Computed values

According to r2SCAN, a dilute Ag impurity in TaRu7 intermetallic [P-6m2] has a heat of solution of Ag of 1.31 eV, a heat of solution of Ag at saturation of 1.31 eV and a change of volume by one atom of Ag of 2.7 Å³.

At the r2SCAN level, a dilute Ag impurity in cobalt nickel silicide (CoNi3Si4) [Pm] shows a heat of solution of Ag of 1.67 eV, a heat of solution of Ag at saturation of 1.67 eV and a change of volume by one atom of Ag of 8.7 Å³.

At the r2SCAN level, a dilute Ag impurity in Ta5Mo4Fe intermetallic [P4/mmm] shows a heat of solution of Ag of 1.26 eV, a heat of solution of Ag at saturation of 1.26 eV and a change of volume by one atom of Ag of 1.9 Å³.

According to r2SCAN, a dilute Ag impurity in niobium boride (Nb2B3) [Cmcm] has a heat of solution of Ag of 2.59 eV, a heat of solution of Ag at saturation of 2.59 eV and a change of volume by one atom of Ag of 0.9 Å³.

According to r2SCAN, a dilute Ag impurity in hafnium nitride (Hf5N2) [C2/c] has a heat of solution of Ag of 2.14 eV, a heat of solution of Ag at saturation of 2.24 eV and a change of volume by one atom of Ag of -2.0 Å³.

At the r2SCAN level, a dilute Ag impurity in molybdenum silicide (MoSi) [P4/nmm] shows a heat of solution of Ag of 2.48 eV, a heat of solution of Ag at saturation of 2.48 eV and a change of volume by one atom of Ag of 3.1 Å³.

At the r2SCAN level, a dilute Ag impurity in magnesium zirconium nitride (MgZr2N) [R-3m] shows a heat of solution of Ag of 0.05 eV, a heat of solution of Ag at saturation of 0.60 eV and a change of volume by one atom of Ag of -5.2 Å³.

At the r2SCAN level, a dilute Ag solute in Zr4AlC3 [P63/mmc] shows a heat of solution of Ag of 0.69 eV, a heat of solution of Ag at saturation of 0.69 eV and a change of volume by one atom of Ag of 1.2 Å³.